Calculated properties

Crystal  Space group  Theory  Result
VRe2B  Cmcm  r²SCAN  bulk modulus K 335 GPa
Fe2Se3  C2/m  r²SCAN  maximum on-site magnetic moment 3.11 μ_B; net magnetization 0.00 T; E(lowest non-FM order) − E(FM) -369.3 meV per magnetic atom